Task: estimate the LAK on r²SCAN geometries result for a Ga atom (bonded to 4 O; 2.89 Å from the defect) at interstitial H (charge -1; as a hydroxyl; nearest metals In at 2.5 Å, Ga at 2.7 Å, In at 2.8 Å, In at 2.8 Å and Ga at 2.9 Å) in amorphous In-Ga-O with In:Ga = 2:1 (remark: such values missed their lab check; a learned potential made the glass; it may ionize in a larger cell; metals trap two of the electrons, and in HSE06 such forms are almost never as stable as charge +1; includes a lasting rearrangement of the glass).
Answer: quadrupole coupling C_Q of ⁷¹Ga -16.4 MHz

Task: estimate the RPBE//r²SCAN+rVV10 result for W(110), with half a layer of O in threefold hollows (2×1), after adsorbing 14.2 Cl per nm² (1.13 nm² cell) (remark: a rebuilt layer, which a real surface needn't reach; r2SCAN+rVV10 missed its lab check on level shifts).
Answer: work function 5.44 eV and change in work function from the unmodified surface 0.60 eV

Q: What does RPBE//r²SCAN+rVV10 give for the reaction O-H* + GaMe3 → O-GaMe2* + CH4 (first ligand exchange) on amorphous InGaZnO<sub>4</sub> with a surface OH density of 6.9 nm⁻² (in-plane supercell area of 1.16 nm²) (remark: r2SCAN+rVV10 missed its lab check on barriers; one patch of a glass that a learned potential made)?
A: The activation barrier (from the adsorbed state) is 0.65 eV, the transition-state energy (relative to the separated reactants) is 0.41 eV and the reverse barrier (from the adsorbed products) is 1.66 eV.

Q: What does r²SCAN-D4/SMD//B3LYP-D4 give for the two-HF pathway for Si–O cleavage in the Si(OSiH<sub>3</sub>)<sub>2</sub>(OH)-OH model of SiO<sub>2</sub> in aqueous solution (1 M pre-complexed etchant, +3 explicit H2O, associative route) (remark: this method missed its lab check)?
A: The Gibbs energy barrier at 25 °C (largest rise from the reactants or any minimum reached first) is 54.9 kJ/mol and the log10 of the Eyring rate per bond in s⁻¹ (25 °C, 1 mol/L of preassociated etchant) is 3.2.

Task: estimate the DD-PBE0 result for F on O's site in amorphous In-Zn oxide (In:Zn = 1:1) (at an O site originally bonded to Zn at 1.92 Å, Zn at 1.96 Å, Zn at 2.04 Å, In at 2.21 Å) (remark: a learned potential made the glass; not checked against measurements; one site in one model; includes a lasting rearrangement of the glass).
Answer: Fermi level, counted upwards from the conduction band minimum, at which the ion takes two electrons and parts into a neutral O vacancy and a distant ion (charge +1) 0.68 eV

Task: estimate the RPBE result for Mg diffusion along the coincidence interface of Cu(111) with Ru(0001) (matched at 13:12 surface cells, rotated by 16.1°, Ru strained by -2.7% and -2.7%) (remark: the same calculation in r2SCAN missed its lab check; an idealized interface).
Answer: segregation energy from its most stable site in bulk Cu (negative if bound) -0.24 eV

Task: estimate the r2SCAN result for an iridium substitutional on gallium (IrGa) in monoclinic Ga<sub>2</sub>O<sub>3</sub> (Ga site in a shell of 6 O, mean radius 2.00 Å, charge states +1 and 0 with net moments of 1 μB and 0 μB respectively) (remark: the host also self-traps holes; such values missed their lab check).
Answer: emission width at 0 K (hole capture at charge 0) 0.49 eV

Task: estimate the HSE06 result for the nitrogen-titanium pair (NO–TiZr) in baddeleyite (ZrO<sub>2</sub>) (charge 0, spin 1/2, on the O site with 3 Zr at a mean 2.09 Å, about C1 symmetry, nucleus: O with 3 Zr at 2.14 to 2.23 Å and 1 Ti at 2.35 Å, 2.91 Å from the atom with the most spin) (remark: this charge is never the stable one).
Answer: net p spin on the atom (in its PAW sphere) 0.014 electrons

Task: estimate the DD-r²SCAN result for Te on O's site in alpha-Al2O3 in R-3c (net spin 1 μB at charge +1 and 0 μB at charge 0) (remark: such values missed their lab check).
Answer: emission width at 0 K (electron capture at charge +1) 0.69 eV and emission width at 0 K (hole capture at charge 0) 0.63 eV

Task: estimate the harmonic transition-state theory on optB88-vdW//rev-vdW-DF2 result for Ru(CH<sub>2</sub>CHCHCH<sub>2</sub>)(CO)<sub>2</sub>(ads) → Ru(CO)<sub>2</sub>(ads) + CH<sub>2</sub>CHCHCH<sub>2</sub>(ads) on Ru(0001) (remark: the same calculation in rev-vdW-DF2 missed its lab check on barriers; a ligand is bound by another atom than usual; the saddle has no imaginary mode on a rigid slab).
Answer: log10 of the backward rate constant in s⁻¹ (300 °C, per site at unit coverages) 8.4

Q: What does PBEsol on r²SCAN+rVV10 geometries give for an orthorhombic (Pca2_1) ZrO<sub>2</sub>(001) ferroelectric capacitor with W(110) electrodes at zero bias (8 cation planes thick, bcc W strained to fit the film, abrupt single-domain model, polarization counted from cubic fluorite, with 1/2 O removed and 1/2 F added for each outermost cation at its top interface) (remark: not checked against measurements; such voltages were far off in lab checks, mostly with the wrong sign)?
A: The built-in voltage (top electron barrier minus bottom, at zero displacement field) is -0.25 V.

Task: estimate the LC-ωPBE-D3(BJ)/SMD//B3LYP-D4 result for HF attack on Si(OH)<sub>3</sub>-CH<sub>2</sub>SiH<sub>3</sub> (a cluster representing SiC or SiCO) in water leading to Si–C cleavage (extra explicit H2O: 6, etchant: 1 mol/L, mechanism: dissociative) (remark: this method missed its lab check).
Answer: Gibbs energy of the reactant complex relative to the separated reactants (25 °C) 18.6 kJ/mol, Gibbs energy of the first transition state relative to the separated reactants (H transfer, 25 °C) 155.0 kJ/mol, Gibbs energy of the first intermediate relative to the separated reactants (with the bond whole, 25 °C) 148.1 kJ/mol, Gibbs energy of the second transition state relative to the separated reactants (Si-C breaks and 2 H transfers, 25 °C) 165.5 kJ/mol, Gibbs energy of the second intermediate relative to the separated reactants (with the bond broken and nothing in its place, 25 °C) 136.1 kJ/mol and Gibbs energy of the product complex relative to the separated reactants (25 °C) -66.6 kJ/mol

Q: What does rev-vdW-DF2 give for cleavage of adsorbed cyclo[CH(SiCl)CHCHCHCH] into adsorbed cyclopentadienyl and adsorbed SiCl on the Si-terminated Mo<sub>5</sub>Si<sub>3</sub>(110) surface (remark: this method missed its lab check)?
A: The activation barrier from the adsorbed reactant is 0.78 eV.

Task: estimate the PBEsol result for S diffusion in bulk fcc Ir (remark: the same calculation in r2SCAN missed its lab check).
Answer: energy of the substitutional S above the most stable state of S there 0.00 eV and energy of the pair of substitutional S and a vacancy on Ir sites above the most stable state of S there 1.05 eV

Q: What does r²SCAN-D4//ωB97X-D3(BJ) give for the gas-phase abstraction Al(C2H5)3 + H → Al(C2H4)(C2H5)2 + H2?
A: The reaction enthalpy at 298 K is -88.9 kJ/mol.

Q: What does HSE06 ΔSCF on r²SCAN+rVV10 geometries give for a surface Ge atom (bonded to 2 Ge, and to N of the adsorbate; 0.7 Å below the adsorbate-free surface's top heavy atom) beside reacted NH (inserted into a surface Ge-Ge bond) on p(2×2) asymmetric-dimer reconstruction of clean Ge(100) (areal coverage of 0.78 per square nanometer) (remark: a 3p hole stands in for the 3d one; other products may be lower; less sure, as electrons probably drifted into a level that the hole pulls down)?
A: The core-level Ge 3d5/2 binding energy (from the vacuum level of the adsorbate-free surface, calibrated to one measured line) is 34.47 eV and the core-level Ge 3d5/2 binding-energy shift (relative to the substrate's own line) is 0.65 eV.

Task: estimate the transition-state theory on ωB97M(2)//PBE0-D3(BJ) result for the gas-phase reaction Rh(Me-amd)(C2H4)2 + H2 → RhH(C2H4)2 + HMe-amd (Me-amd: N,N'-dimethylacetamidinato) (remark: not checked against measurements; the saddle lies below the separated products; oxidative addition wasn't searched).
Answer: log10 of the rate per molecule in s⁻¹ under 100 Pa of the co-reactant (400 °C) -2.7

Task: estimate the r²SCAN+rVV10 result for the reaction Al(CH3)3(g) → Al(CH3)2* + CH3* (dissociative adsorption; Al(CH3)2 goes to the C atom and CH3 to the Si atom) at an atom of a step's edge and a top atom bonded to it (bare C and bare Si) on otherwise H-covered 4H-SiC(0001) with bilayer steps (2.62 nm² cell).
Answer: zero-point correction to the adsorption energy before reaction 0.01 eV

Q: What does PBEsol ΔSCF on r²SCAN+rVV10 geometries give for a surface Si atom (bonded to 4 Ni, and to S of the adsorbate; level with the adsorbate-free surface's top heavy atom) beside reacted BuSH (split into C4H9S (on Si) and H (on Si)) on clean NiSi(010) surface (indexed in Pnma with b as the shortest axis) (areal coverage of 0.89 per square nanometer) (remark: its lab check passed, but had no case like this; the thin slab distorts; the surface is metastable, as it has a lower form; other products may be lower)?
A: The core-level Si 2p3/2 binding energy (from the Fermi level, calibrated to one measured line) is 99.66 eV and the core-level Si 2p3/2 binding-energy shift (relative to the substrate's own line) is -0.11 eV.

Task: estimate the r²SCAN ΔSCF result for Al on Y's site next to Hf on Y's site in cubic Y2O3 in Ia-3 (charge +1, on the Y site with 6 O at 2.25 to 2.33 Å and the Y site with 6 O at 2.28 Å, atom: O with 1 Hf at 2.05 Å and 2 Y at 2.21 to 2.26 Å, 2.0 Å from the defect) (remark: such values missed their lab check).
Answer: core-level O 1s binding-energy shift (relative to the perfect crystal) 0.07 eV, initial-state part of the O 1s shift (relative to the perfect crystal) 0.11 eV and final-state (screening) part of the O 1s shift (relative to the perfect crystal) -0.04 eV

Task: estimate the transition-state theory with Eckart tunneling on PBE0-D3(BJ)//ωB97X-D3(BJ) result for the protonolysis reaction SiH<sub>3</sub>N(CH<sub>3</sub>)<sub>2</sub>(g) + CH<sub>3</sub>SH(g) → SiH<sub>3</sub>SCH<sub>3</sub>(g) + HN(CH<sub>3</sub>)<sub>2</sub>(g) (remark: the same calculation in ωB97M-V missed its lab check on rates; part of the path wasn't followed, so the barrier may be higher).
Answer: log10 of the rate constant in cm³ molecule⁻¹ s⁻¹ (100 °C, high-pressure limit) -21.8, log10 of the rate constant in cm³ molecule⁻¹ s⁻¹ (200 °C, high-pressure limit) -20.3, log10 of the rate constant in cm³ molecule⁻¹ s⁻¹ (300 °C, high-pressure limit) -19.3 and log10 of the rate constant in cm³ molecule⁻¹ s⁻¹ (400 °C, high-pressure limit) -18.6

Q: What does r²SCAN+rVV10 give for the band of the torsion of CH3 bonded to C (3 modes per cell) at the reacting site after the step SiH3(NiPr2) → SiH3* + NiPr2* on bare Mo(110) (1.1 nm² cell) (remark: such values missed their lab check in r2SCAN+rVV10; the product may have lower forms)?
A: The harmonic wavenumber (intensity-weighted mean) is 323 cm-1 and the harmonic wavenumber with D in place of H is 258 cm-1.

Task: estimate the DD-RSH-CAM result for gold at an interstitial site (Au<sub>i</sub>) in tetragonal ZnMgSe<sub>2</sub> in P-4m2 (ordered alloy).
Answer: distance from the Au atom to its nearest neighbour, Se (charge +1) 2.38 Å, distance from the Au atom to its nearest neighbour, Se (charge 0) 2.74 Å and distance from the Au atom to its nearest neighbour, Mg (charge -1) 2.71 Å

Q: What does r2SCAN give for a single H trapped at an O vacancy in amorphous In–Hf–O with an In:Hf cation ratio of 5:1 (E<sub>F</sub> at the conduction band edge, referenced to half the total energies of O<sub>2</sub> and H<sub>2</sub>) (remark: a learned potential made the glass; not checked against measurements; some of its traps are shallow in r2SCAN, and may ionise in a larger cell)?
A: The standard deviation over sites of the formation energy (charge -1) is 0.75 eV.

Task: estimate the r²SCAN+rVV10 result for the reaction Si-O + HBr → Si-Br + H-O of one molecule with one Si-O bond in amorphous SiOCN with 11% H (modelled as Si40O40N18C10H14) (at one 1.63 Å bond picked for a low transition state, with the attacked Si bonded to 4 O, and the leaving O to 2 Si at an angle of 144° to the bond, in the product) (remark: the glass is a bond-switching model).
Answer: distance from the attacked Si to the leaving O 2.92 Å, distance from the attacked Si to the molecule's Br 2.24 Å, distance from the molecule's Br to the transferred H 2.85 Å and distance from the leaving O to the transferred H 0.97 Å

Q: What does HSE06 ΔSCF on r²SCAN+rVV10 geometries give for an O atom (bonded to C and Al, and to Ga of the surface) of intact adsorbed AlMe2(OiPr) on bare GaN(10-10) (coverage 1.01 per nm²) (remark: not checked against measurements; at best metastable, as a reacted form is lower)?
A: The core-level O 1s binding-energy shift (relative to O bonded to C and Al in gaseous AlMe2(OiPr)) is -0.08 eV.

Q: What does r2SCAN give for an O vacancy with added H near the interface of monoclinic HfO2(001) on amorphous SiO2 (0.7 Å into the monoclinic HfO2 from interface 1) (remark: one site in one model; a metastable level in HSE06; includes a wider rearrangement of the stack; its rebonding leaves an atom further out short of a bond; the same calculation in HSE06 missed its lab check)?
A: The transition level above valence band of monoclinic HfO2 (+1/0) is 4.04 eV and the transition level above valence band of monoclinic HfO2 (0/-1) is 3.79 eV.

Task: estimate the binary-encounter-Bethe (BEB) theory on G0W0 levels//ωB97X-D3(BJ) result for gaseous Si(SiH3) (name: (silyl)silicon) (remark: not checked against measurements).
Answer: total electron-impact ionization cross section at 50 eV 9.44 Å², total electron-impact ionization cross section at 70 eV 9.11 Å², total electron-impact ionization cross section at 100 eV 8.19 Å², total electron-impact ionization cross section at 200 eV 5.80 Å², total electron-impact ionization cross section at 500 eV 3.12 Å² and total electron-impact ionization cross section at 1000 eV 1.83 Å²

Task: estimate the HSE06-D3(BJ) result for the band of the symmetric N-H stretch of weakly hydrogen-bonded NH2 bonded to Hf and Si (one mode per cell) at the reacting site after the step N-H* + HfCl4 → N-HfCl3* + HCl on α-cristobalite SiO2(101) with 4.9 NH2 per nm² (1.6 nm² cell) (remark: one of several forms of this termination; the product may have lower forms).
Answer: mean length of the stretching bonds 1.021 Å

Task: estimate the DD-PBE0 + transition-state theory with r²SCAN prefactors result for H interstitial in amorphous In-Si-O (In:Si = 14:1) (mean over samples) (remark: a learned potential made the glass; the activation energy is too high, to judge by measurements on In-Ga-Zn oxides).
Answer: log10 of the defect's diffusivity in cm²/s (at 100 °C, Fermi level at the conduction band minimum, with trapping at charge -1) -17.9, log10 of the defect's diffusivity in cm²/s (at 200 °C, Fermi level at the conduction band minimum, with trapping at charge -1) -14.4, log10 of the defect's diffusivity in cm²/s (at 300 °C, Fermi level at the conduction band minimum, with trapping at charge -1) -12.2 and log10 of the defect's diffusivity in cm²/s (at 400 °C, Fermi level at the conduction band minimum, with trapping at charge -1) -10.6

Task: estimate the rev-vdW-DF2 result for decomposition of adsorbed RhH(CO)<sub>4</sub> to adsorbed RhH(CO)<sub>3</sub> and adsorbed CO on Rh(111) with 9.9 preadsorbed H atoms per nm² (in-plane cell area 1.01 nm²) (remark: this method missed its lab check on clean surfaces' barriers; an adsorbed state may be short-lived; it may split as it lands).
Answer: activation barrier from the adsorbed reactant 0.00 eV

Task: estimate the HISS + transition-state theory with a kT/h prefactor result for an O dangling bond (backed by one Si) near the interface of SiO2 on the polar faces of 4H-SiC (3.3 Å into the amorphous SiO2 from interface 1, the Si face, (0001), of 4H-SiC against SiO2, total charge +1, reaction: among the atoms of O-H + H on an anion, a step that breaks Si-C, O-H and O-H and forms C-H and O-H) (remark: one path at one site in one model; a more direct path may be much lower; an end point may not be fully relaxed; more than one step, with one saddle converged; the same calculation in HSE06 missed its lab check).
Answer: log10 of the zero-point-corrected forward rate per second (at 125 °C) -5.1, log10 of the zero-point-corrected forward rate per second (at 400 °C) 2.5, log10 of the zero-point-corrected reverse rate per second (at 125 °C) -18.4 and log10 of the zero-point-corrected reverse rate per second (at 400 °C) -5.4